When TaMoCo6 [No. 107] is calculated with SevenNet-0 (machine-learned potential) (remark: without LO-TO splitting), the highest optical phonon frequency at Γ is 223 cm⁻¹.

We ran PBEsol on Ba2AgSbO6 [No. 87] (remark: without LO-TO splitting) and found that its highest optical phonon frequency at Γ is 655 cm⁻¹.

We ran PET-OMAD-S (machine-learned potential) on Li2InBS4 [I-4] (remark: without LO-TO splitting) and found that its highest optical phonon frequency at Γ is 626 cm⁻¹.

We ran r2SCAN on UIr3B2 [P6/mmm] (+1.5% uniaxial strain along [0001]) (remark: doubtful; without LO-TO splitting) and found that its highest optical phonon frequency at Γ is 606 cm⁻¹.

When YTiCl6 [No. 225] is calculated with SevenNet-l3i5 (machine-learned potential) (remark: without LO-TO splitting), the highest optical phonon frequency at Γ is 352 cm⁻¹.

We ran PET-MAD-S 1.6 (machine-learned potential) on LaMgHfAs3 [No. 11] (remark: without LO-TO splitting) and found that its highest optical phonon frequency at Γ is 341 cm⁻¹.

We ran MACE-MPA-0 (machine-learned potential) on Y6GeTe3Se2 [No. 12] (remark: without LO-TO splitting) and found that its highest optical phonon frequency at Γ is 196 cm⁻¹.

We ran PBEsol on α-AlF3 [No. 167] (remark: without LO-TO splitting) and found that its highest optical phonon frequency at Γ is 695 cm⁻¹.

We ran HSE06 on LaCuAuGa2 [No. 119] (remark: without LO-TO splitting) and found that its highest optical phonon frequency at Γ is 211 cm⁻¹.

We ran SevenNet-0 (machine-learned potential) on Cu3In4 [No. 12] (remark: without LO-TO splitting) and found that its highest optical phonon frequency at Γ is 214 cm⁻¹.

We ran PET-OMat-S (machine-learned potential) on ordered InSb0.6As0.4 [No. 5] (remark: without LO-TO splitting) and found that its highest optical phonon frequency at Γ is 196 cm⁻¹.

We ran r2SCAN on PdFeCo6 [No. 65] (remark: without LO-TO splitting) and found that its highest optical phonon frequency at Γ is 282 cm⁻¹.